DFT results

Formula, System, Method, Remark, Result
amorphous indium gallium zinc oxide with an atomic ratio of In:Ga:Zn = 3:1:1, "In atom (bonded to 4 O and 1 H; to 5 O without the defect; 1.80 Å from the defect) at an O vacancy with one H 2.1 Å away (charge -1; as H on metal; the missing O was bonded to 1 In and 3 Zn; the metals nearest to the vacant site are Zn at 1.6 Å, Zn at 1.9 Å, In at 2.0 Å, Zn at 2.7 Å and Zn at 3.3 Å)", HSE06 on r2SCAN geometries, "such values missed their lab check, which had only other elements; a learned potential made the glass; it may ionize in a larger cell; metals trap two of the electrons, and in HSE06 such forms are almost never as stable as charge +1", ¹¹⁵In quadrupolar coupling constant C_Q -303 MHz
amorphous In-Ga-Zn oxide (In:Ga:Zn = 3:2:1), "In atom (bonded to 6 O; to 5 O without the defect; 2.66 Å from the defect) at an O vacancy (charge 0; the missing O was bonded to 1 In and 2 Ga; nearest metals Ga at 1.5 Å, Ga at 1.7 Å, In at 2.7 Å, Ga at 3.3 Å and Zn at 3.6 Å)", HSE06 on r2SCAN geometries, "such values missed their lab check, which had only other elements; a learned potential made the glass", ¹¹⁵In quadrupolar coupling constant C_Q 240 MHz
In-Zn-O in the amorphous phase (In:Zn at. ratio 5:1), "In atom (bonded to 5 O; to 6 O without the defect; 2.86 Å from the defect) at an O vacancy (charge +2; the missing O was bonded to 3 In and 1 Zn; nearest metals Zn at 1.3 Å, In at 2.3 Å, In at 2.4 Å, In at 2.9 Å and Zn at 3.2 Å)", r²SCAN, "such values missed their lab check, which had only other elements; a learned potential made the glass; includes a lasting rearrangement of the glass", ¹¹⁵In quadrupolar coupling constant C_Q 196 MHz; electric field gradient asymmetry parameter 0.41
In-Ga-O in the amorphous phase (In:Ga at. ratio 2:1), "In atom (bonded to 5 O; 3.94 Å from the defect) at an O vacancy (charge +2; the missing O was bonded to 3 In; nearest metals In at 2.3 Å, In at 2.6 Å, Ga at 2.9 Å, In at 3.3 Å and Ga at 3.4 Å)", HSE06 on r2SCAN geometries, "such values missed their lab check, which had only other elements; a learned potential made the glass", ¹¹⁵In quadrupolar coupling constant C_Q 117 MHz
In-Ga-O in the amorphous phase (In:Ga at. ratio 3:1), "In atom (bonded to 5 O and 1 H; to 6 O without the defect; 2.26 Å from the defect) at an O vacancy holding one H (charge +1; as H on metal; the missing O was bonded to 4 In; nearest metals In at 1.9 Å, In at 2.3 Å, In at 2.6 Å, In at 2.8 Å and In at 3.3 Å)", HSE06 on r2SCAN geometries, "such values missed their lab check, which had only other elements; a learned potential made the glass; the sign means little, as η is near 1", ¹¹⁵In quadrupolar coupling constant C_Q -280 MHz
amorphous In-Ga oxide (In:Ga = 1:2), "In atom (bonded to 6 O; to 5 O without the defect; 3.21 Å from the defect) at an O vacancy (charge 0; the missing O was bonded to 3 Ga; nearest metals Ga at 1.4 Å, Ga at 1.6 Å, Ga at 2.3 Å, In at 3.2 Å and In at 3.7 Å)", LAK on r2SCAN geometries, "such values missed their lab check, which had only other elements; a learned potential made the glass; includes a lasting rearrangement of the glass", ¹¹⁵In quadrupolar coupling constant C_Q -274 MHz
glassy In2O3, "In atom (bonded to 5 O; 2.97 Å from the defect) at interstitial H (charge -1; as a hydroxyl; nearest metals In at 2.4 Å, In at 2.5 Å, In at 2.7 Å, In at 2.9 Å and In at 2.9 Å)", r²SCAN, "such values missed their lab check, which had only other elements; a learned potential made the glass; it may ionize in a larger cell; metals trap two of the electrons, and in HSE06 such forms are almost never as stable as charge +1; includes a lasting rearrangement of the glass", ¹¹⁵In quadrupolar coupling constant C_Q 218 MHz; electric field gradient asymmetry parameter 0.29
amorphous indium gallium zinc oxide with an atomic ratio of In:Ga:Zn = 4:1:1, "In atom (bonded to 6 O; 3.97 Å from the defect) at interstitial H (charge +1; as a hydroxyl; nearest metals In at 2.6 Å, In at 2.7 Å, In at 2.7 Å, In at 3.0 Å and In at 3.1 Å)", HSE06 on r2SCAN geometries, "such values missed their lab check, which had only other elements; a learned potential made the glass", ¹¹⁵In quadrupolar coupling constant C_Q 241 MHz
amorphous In-Ga oxide (In:Ga = 1:1), "In atom (bonded to 5 O; 3.78 Å from the defect) at interstitial H (charge +1; as a hydroxyl; nearest metals Ga at 2.5 Å, In at 2.6 Å, In at 2.9 Å, Ga at 3.1 Å and Ga at 3.2 Å)", LAK on r2SCAN geometries, "such values missed their lab check, which had only other elements; a learned potential made the glass", ¹¹⁵In quadrupolar coupling constant C_Q -138 MHz
In-Zn-O in the amorphous phase (In:Zn at. ratio 2:1), "In atom (bonded to 6 O; to 5 O without the defect; 3.88 Å from the defect) at an O vacancy holding two H (charge 0; as two H on metals; the missing O was bonded to 3 In and 1 Zn; nearest metals In at 2.0 Å, In at 2.1 Å, In at 2.4 Å, Zn at 2.7 Å and In at 3.3 Å)", LAK on r2SCAN geometries, "such values missed their lab check, which had only other elements; a learned potential made the glass", ¹¹⁵In quadrupolar coupling constant C_Q -158 MHz